{"compound": "Au-Cu-Al compound Au₂CuAl", "space_group": "I4̄m2, tetragonal", "method": "r2SCAN", "ρλ product along the least favorable axis [×10⁻¹⁶ Ω m²]": 15.6}
{"compound": "Fe-Zn compound Fe₅Zn₄", "space_group": "I4/mmm, tetragonal", "method": "r2SCAN", "ρλ product along the least favorable axis [×10⁻¹⁶ Ω m²]": 11.6, "transport spin polarization [%]": 70}
{"compound": "Na-Pt-Ga compound NaPt₂Ga₂", "space_group": "P4/mbm, tetragonal", "method": "r2SCAN", "ρλ product along the least favorable axis [×10⁻¹⁶ Ω m²]": 15.5}
{"compound": "lithium yttrium platinum germanide LiYPt₂Ge₂", "space_group": "P3̄m1, trigonal", "method": "r2SCAN", "ρλ product along the least favorable axis [×10⁻¹⁶ Ω m²]": 15.4}
{"compound": "Mg-Co-Zn compound MgCo₅Zn₇", "space_group": "Imm2, orthorhombic", "method": "r2SCAN", "ρλ product along the least favorable axis [×10⁻¹⁶ Ω m²]": 21.0, "transport spin polarization [%]": 86}
{"compound": "thallium chromium telluride Tl₂Cr₃Te₆", "space_group": "C2/m, monoclinic", "method": "r²SCAN+rVV10", "ρλ product along the least favorable axis [×10⁻¹⁶ Ω m²]": 70.9, "transport spin polarization [%]": 35}
{"compound": "Ta-Ru-Zn compound Ta₃Ru₄Zn", "space_group": "P4/mmm, tetragonal", "method": "r2SCAN", "ρλ product along the least favorable axis [×10⁻¹⁶ Ω m²]": 20.2}
{"compound": "Mo-Rh-Pt compound MoRh₄Pt₄", "space_group": "P1, triclinic", "method": "r2SCAN", "ρλ product along the least favorable axis [×10⁻¹⁶ Ω m²]": 11.8}
{"compound": "Mg-In-Bi compound Mg₄In₃Bi", "space_group": "Pmma, orthorhombic", "method": "r2SCAN", "ρλ product along the least favorable axis [×10⁻¹⁶ Ω m²]": 13.7}
{"compound": "yttrium palladium germanide YPd₂Ge₂", "space_group": "I4/mmm, tetragonal", "method": "r2SCAN", "ρλ product along the least favorable axis [×10⁻¹⁶ Ω m²]": 15.3}
{"compound": "Y-Sn compound Y₅Sn", "space_group": "Cmmm, orthorhombic", "method": "r2SCAN", "ρλ product along the least favorable axis [×10⁻¹⁶ Ω m²]": 43.4}
{"compound": "Sc-Mg-Cu-Zn compound ScMgCu₄Zn₂", "space_group": "P4/mmm, tetragonal", "method": "r2SCAN", "ρλ product along the least favorable axis [×10⁻¹⁶ Ω m²]": 10.4}